DFT results

Q: What does ωB97X-D3(BJ) give for gaseous CoH(cod)⁻ (doublet, anion of: (1,5-cyclooctadiene)hydridocobalt)?
A: The distance from central Co to ligand H is 1.680 Å, the shortest centre–ligand Co–C bond distance is 2.013 Å, the longest Co–C distance from the central atom to a ligand is 2.044 Å and the H-Co-cod angle is 148 degrees.